{"formula": "AlSb", "sg": "F-43m", "case": "recoiling Sb atom, bonded to 4 Al, 144-atom cell at 0 K, kicked along [0.17 -1 0.01], 48° from pointing at a bonded neighbour, on a line that passes 1.8 Å from the Al atom 4.8 Å ahead, one trajectory after a recoil of 14.3 eV", "xc": "r2SCAN molecular dynamics", "time of maximum E_pot [fs]": 224.5, "PKA displacement at the potential energy maximum [Å]": 4.28, "minimum Al–Al distance reached in the cell [Å]": 2.37, "d_min(Al–Sb) reached in the cell [Å]": 2.24, "minimum Sb–Sb distance reached in the cell [Å]": 2.59}
{"formula": "GaN", "sg": "P6₃mc, No. 186", "case": "PKA on the N sublattice, wurtzite lattice, 4 Ga nearest neighbours, simulation cell of 192 atoms at 0 K, initial velocity at roughly 3° to [000-1] and 3° to the direction towards a bonded neighbour, along a line passing 0.1 Å from the Ga atom 1.9 Å in front, a single 74 eV recoil event", "xc": "r2SCAN molecular dynamics", "remark": "the pseudopotentials are a few % off in the closest collision", "time of maximum E_pot [fs]": 4.4, "PKA displacement at the potential energy maximum [Å]": 1.10, "minimum Ga–Ga distance reached in the cell [Å]": 1.94, "d_min(Ga–N) reached in the cell [Å]": 0.92, "minimum N–N distance reached in the cell [Å]": 1.30}
{"formula": "ordered In₀.₅Ga₀.₅As", "case": "PKA on the In sublattice, CuAu-ordered zinc blende, PKA bonded to 4 As, 144-atom supercell, 0 K, recoil along [-0.52 -0.3 1], 24° from the nearest bond direction, impact parameter 1.1 Å to the As atom 2.4 Å ahead, single trajectory at E_PKA = 17.2 eV", "xc": "r2SCAN molecular dynamics", "time of maximum E_pot [fs]": 220.5, "PKA displacement at the potential energy maximum [Å]": 3.32, "minimum As–As distance reached in the cell [Å]": 2.21, "d_min(As–Ga) reached in the cell [Å]": 2.25, "d_min(As–In) reached in the cell [Å]": 1.89, "minimum Ga–Ga distance reached in the cell [Å]": 3.41}